Calculated properties

Na2Li2MoO4 (C2/m, monoclinic)
functional: PBEsol+SOC
magnetic moment per atom: 0.22 μB/atom

Au2MnGeSe4 (I-42m, tetragonal)
functional: GGA-PBEsol
magnetic moment per atom: 0.57 μB/atom

neptunium monosulfide (NpS) (Pm-3m, cubic)
functional: PBEsol+SOC
magnetic moment per atom: 2.05 μB/atom

CoIrAg14 (Cmmm, orthorhombic)
functional: GGA-PBEsol
magnetic moment per atom: 0.10 μB/atom

Ba6Cu5O15 (R32, rhombohedral)
functional: r²SCAN
magnetic moment per atom: 0.27 μB/atom

Na2LiFeH6 (Fm-3m)
functional: r²SCAN
magnetic moment per atom: 0.10 μB/atom

Co6PtNi (C2/m), -1.2% uniaxial strain along [100]
functional: r²SCAN
magnetic moment per atom: 1.53 μB/atom

Sc3Cu4 (I4/mmm), +0.8% biaxial strain in the (001) plane
functional: GGA-PBEsol
magnetic moment per atom: 0.09 μB/atom